DFT results

With rev-vdW-DF2, we obtain for the band of the Mo-Cl stretch of Cl bonded to Mo (mixed with the motion of the slab's own bonds; one mode per cell) at the reacting site after the step Si-H* + MoO2Cl2 → Si-MoO2Cl* + HCl on Si(110), with one H on each top Si atom (1.3 nm² cell) (remark: not checked against measurements; the product may have lower forms) an infrared intensity (per cell, field normal to the surface) of 9.2 km/mol.